DFT results

| compound | system | method | remark | result |
|---|---|---|---|---|
| cyclo[C(CH2CH3)(SiI3)CHCHCHCH]* on Si-terminated NiSi2(111) | - | optB88-vdW//rev-vdW-DF2 | the same calculation in rev-vdW-DF2 missed its lab check on binding energies | harmonic free energy of adsorption at 10 Pa (200 °C) 0.36 eV; harmonic free energy of adsorption at 10 Pa (300 °C) 0.69 eV; harmonic free energy of adsorption at 10 Pa (400 °C) 1.01 eV |
| single As-for-Si substitution in the terminating Si plane of NbSi2(10-12) | - | rev-vdW-DF2 | - | height of As above the clean surface's top atoms 0.14 Å; displacement of As from the lattice site 0.14 Å; distance from As to the nearest Si 2.60 Å; distance from As to the nearest Nb 2.70 Å; Bader charge of As -0.65 e; largest displacement of a host atom 0.05 Å |
| S substituting for Al at the coincidence interface of NiAl(110) with Si-terminated 3C-SiC(111) | one solute atom per 1.16 nm², matched at 10:14 surface cells, rotated by 10.9°, SiC strained by 1.4% and -0.6% | DFT (r2SCAN) | this method missed its lab check; an idealized interface, with no sites tried inside the SiC; includes a transfer of charge that parted faces wouldn't have | Rice-Wang change in the work of separation per solute atom (negative if embrittling) (solute on the SiC fracture surface) -0.74 eV; change in the work of separation per area (solute on the SiC fracture surface) -0.10 J/m² |
| the gas-phase reaction LaCp2(NMe2) → LaCp2 + NMe2 | - | a collision-limit estimate on CCSD(T)//PBE0-D3(BJ) | not checked against measurements; a large T1 diagnostic | log10 of an upper bound on the high-pressure rate constant in s⁻¹ (200 °C) -19.5; log10 of an upper bound on the high-pressure rate constant in s⁻¹ (300 °C) -12.8; log10 of an upper bound on the high-pressure rate constant in s⁻¹ (400 °C) -8.1 |